Simulation summary

DFT-r2SCAN run on alpha-Si3N4 in P31c, Ir on Si's site, on the 6c site with 4 N neighbours at a mean 1.74 Å finished: Ir–N nearest-neighbour bond length for charge +2 = 1.85 angstrom, iridium displacement from the lattice site in the +2 charge state = 0.29 angstrom, Ir–N nearest-neighbour bond length for charge +1 = 1.85 angstrom, iridium displacement from the lattice site in the +1 charge state = 0.32 angstrom, Ir–N nearest-neighbour bond length for charge 0 = 1.89 angstrom, iridium displacement from the lattice site in the 0 charge state = 0.35 angstrom